First-principles data

Formula  Space group  System  Functional  Remark  Result
tetragonal PbSnSSe  P4/mmm  uniaxial [110] strain of +2%  PBE  -  energy relative to the unstrained structure 3.732 meV per atom; tension-positive uniaxial stress 2.121 GPa
hexagonal MgBi  P-6m2  (0001)-plane biaxial strain: +1%  PET-OMAD-S (machine-learned potential)  -  energy relative to the unstrained structure 0.633 meV per atom; average in-plane stress (σ$_{xx}$ + σ$_{yy}$)/2 (tensile > 0) 0.379 GPa
Mg2SiO4  P-3m1  +2% uniaxial strain along [0001], other dimensions held  rigid-ion Morse (force field)  -  energy relative to the unstrained structure 4.252 meV per atom; tension-positive uniaxial stress 6.232 GPa
rutile vanadium(IV) oxide  P4$_{2}$/mnm  (001)-plane biaxial strain: -2%  MACE-MPA-0 (machine-learned potential)  doubtful: it relaxed to a cell whose proportions differ from the given one's by over 8%  energy relative to the unstrained structure 7.672 meV per atom; average in-plane stress (σ$_{xx}$ + σ$_{yy}$)/2 (tensile > 0) -6.179 GPa
BO$_{2}$N  -  2D slab, uniaxially strained in-plane by +0.5%, normal to a shortest lattice vector  LDA  -  energy relative to the unstrained structure 0.126 meV per atom; uniaxial membrane stress (negative in compression) 0.729 N/m
tetragonal ordered Zr$_{0.5}$Ti$_{0.5}$O$_{2}$  I-4m2  uniaxial [110] strain of +0.5%  PBEsol  -  energy relative to the unstrained structure 0.119 meV per atom; tension-positive uniaxial stress 0.669 GPa
hexagonal MgMn$_{6}$Ga$_{3}$As$_{3}$  P-6m2  +2.4% (0001) biaxial strain, out-of-plane dimension fixed  PET-OMat-S (machine-learned potential)  -  energy relative to the unstrained structure 14.00 meV per atom; average in-plane stress (σ$_{xx}$ + σ$_{yy}$)/2 (tensile > 0) 5.879 GPa
tetragonal Mg$_{3}$F$_{2}$Br$_{4}$  I4/mmm  +2.4% (001) biaxial strain, out-of-plane dimension fixed  PET-MAD-S 1.6 (machine-learned potential)  -  energy relative to the unstrained structure 5.483 meV per atom; average in-plane stress (σ$_{xx}$ + σ$_{yy}$)/2 (tensile > 0) 1.352 GPa
rhombohedral arsenic(III) iodide  R-3  uniaxial [1-100] strain of -1%  rev-vdW-DF2  -  energy relative to the unstrained structure 0.406 meV per atom; tension-positive uniaxial stress -0.326 GPa
rhombohedral ordered InP$_{0.8}$As$_{0.2}$  R3m  (0001)-plane biaxial strain: -3%  MACE-MPA-0 (machine-learned potential)  -  energy relative to the unstrained structure 20.37 meV per atom; average in-plane stress (σ$_{xx}$ + σ$_{yy}$)/2 (tensile > 0) -4.116 GPa
rhombohedral ordered Si$_{0.5}$Ge$_{0.5}$  R-3m  (0001)-plane biaxial strain: +0.5%  GFN1-xTB (tight binding)  -  energy relative to the unstrained structure 0.507 meV per atom; average in-plane stress (σ$_{xx}$ + σ$_{yy}$)/2 (tensile > 0) 0.734 GPa
tetragonal Ba$_{2}$TiSnO$_{6}$  P4/mmm  (001)-plane biaxial strain: -2%  PBE  -  energy relative to the unstrained structure 11.20 meV per atom; average in-plane stress (σ$_{xx}$ + σ$_{yy}$)/2 (tensile > 0) -6.513 GPa
tetragonal ordered Sr$_{0.5}$Ca$_{0.5}$Zr$_{0.5}$Ti$_{0.5}$O$_{3}$  P-42c  uniaxial strain ∥ [001]: +2%, transverse dimensions constant  rigid-ion Morse (force field)  -  energy relative to the unstrained structure 5.424 meV per atom; tension-positive uniaxial stress 6.546 GPa
monoclinic ordered In$_{2}$S$_{1.5}$Se$_{1.5}$  P2/m  (001)-plane biaxial strain: -1.5%  SevenNet-0+D3(BJ) (machine-learned potential)  -  energy relative to the unstrained structure 3.482 meV per atom; average in-plane stress (σ$_{xx}$ + σ$_{yy}$)/2 (tensile > 0) -1.586 GPa
orthorhombic ordered Hf$_{0.25}$Zr$_{0.25}$Ti$_{0.5}$O$_{2}$  C222  uniaxial [010] strain of +1.5%  PBE  -  energy relative to the unstrained structure 1.070 meV per atom; tension-positive uniaxial stress 1.803 GPa
trigonal Ti$_{8}$Al$_{4}$CN$_{3}$  P-3m1  +1.5% (10-10) biaxial strain, out-of-plane dimension fixed  PET-OMat-S (machine-learned potential)  -  energy relative to the unstrained structure 6.571 meV per atom; average in-plane stress (σ$_{xx}$ + σ$_{yy}$)/2 (tensile > 0) 5.003 GPa
TiNiSi  F-43m  -3.6% biaxial strain in the (110) plane  rev-vdW-DF2  -  energy relative to the unstrained structure 42.09 meV per atom; average in-plane stress (σ$_{xx}$ + σ$_{yy}$)/2 (tensile > 0) -14.00 GPa
orthorhombic ScPb$_{2}$NbO$_{6}$  Pmm2  uniaxial [010] strain of +1.6%  PBEsol  -  energy relative to the unstrained structure 1.764 meV per atom; tension-positive uniaxial stress 2.748 GPa
orthorhombic ordered SnS$_{1.5}$Se$_{0.5}$  Imm2  (001)-plane biaxial strain: -0.75%  PET-OMat-S (machine-learned potential)  -  energy relative to the unstrained structure 0.569 meV per atom; average in-plane stress (σ$_{xx}$ + σ$_{yy}$)/2 (tensile > 0) -0.491 GPa
rhombohedral ScInO$_{3}$  R3c  (0001)-plane biaxial strain: +1%  PBEsol  -  energy relative to the unstrained structure 2.341 meV per atom; average in-plane stress (σ$_{xx}$ + σ$_{yy}$)/2 (tensile > 0) 3.208 GPa
monoclinic ordered Ga$_{0.75}$Al$_{0.25}$N  Cm  (010)-plane biaxial strain: -1%  PBE  -  energy relative to the unstrained structure 2.762 meV per atom; average in-plane stress (σ$_{xx}$ + σ$_{yy}$)/2 (tensile > 0) -3.754 GPa
monoclinic ordered Sc$_{0.25}$In$_{0.25}$Al$_{0.5}$N  P2/m  (001)-plane biaxial strain: +2%  PET-OMat-S (machine-learned potential)  -  energy relative to the unstrained structure 11.94 meV per atom; average in-plane stress (σ$_{xx}$ + σ$_{yy}$)/2 (tensile > 0) 8.857 GPa
rhombohedral TiVC$_{2}$  R-3m  (11-20)-plane biaxial strain: +2%  PET-OMAD-S (machine-learned potential)  -  energy relative to the unstrained structure 11.36 meV per atom; average in-plane stress (σ$_{xx}$ + σ$_{yy}$)/2 (tensile > 0) 9.720 GPa
rhombohedral ordered CoGe$_{0.25}$Si$_{0.75}$  R3  uniaxial [11-20] strain of -1%  LDA  -  energy relative to the unstrained structure 1.047 meV per atom; tension-positive uniaxial stress -3.163 GPa